First-principles data

Q: What does r2SCAN+rVV10 give for ZnMoO4 (zinc molybdate) (space group C2/c)?
A: The mean electron effective mass is 3.30 electron masses.

Q: What does r2SCAN+rVV10 give for artroeite (PbAl(OH)2F3)?
A: The mean electron effective mass is 0.97 electron masses.

Q: What does r2SCAN+U give for Na2MnGaF7 (space group P3121)?
A: The mean electron effective mass is 0.56 electron masses.

Task: estimate the r2SCAN+U+rVV10 result for KPbVCl6 (space group P312).
Answer: mean electron effective mass 8.40 electron masses

Task: estimate the r2SCAN+U+rVV10 result for SnV3Br8 (space group R-3m).
Answer: mean electron effective mass 3.90 electron masses

Q: What does DFT (r2SCAN) give for CuSnIrS4 (space group Imma)?
A: The mean electron effective mass is 0.50 electron masses.

Q: What does r2SCAN+rVV10 give for Rb6BiSb (space group P-6m2)?
A: The mean electron effective mass is 0.14 electron masses.

Q: What does DFT (r2SCAN) give for Sr2TiO(AsO4)2 (space group Cc)?
A: The mean electron effective mass is 4.50 electron masses.

Q: What does DFT (r2SCAN) give for BaBePH (space group P3m1)?
A: The mean electron effective mass is 0.73 electron masses.

Q: What does DFT (r2SCAN) give for Ca2AcRuO6 (space group Pc)?
A: The mean electron effective mass is 12.00 electron masses.

Task: estimate the DFT (r2SCAN) result for SrMg2ZnF8 (space group Cmmm).
Answer: mean electron effective mass 0.55 electron masses

Q: What does DFT (r2SCAN) give for BaCaPa2O7 (space group I-4m2)?
A: The mean electron effective mass is 24.00 electron masses.

Q: What does DFT (r2SCAN) give for K2PuAs2O6 (space group C2/m)?
A: The mean electron effective mass is 6.40 electron masses.

Q: What does DFT (r2SCAN) give for Li2US4 (space group Imma)?
A: The mean electron effective mass is 7.80 electron masses.

Q: What does r2SCAN+rVV10 give for La6Al2SiSe14 (space group P3)?
A: The mean electron effective mass is 0.88 electron masses.

Task: estimate the DFT (r2SCAN) result for perovskite NdRhO3 (space group Pnma).
Answer: mean electron effective mass 2.40 electron masses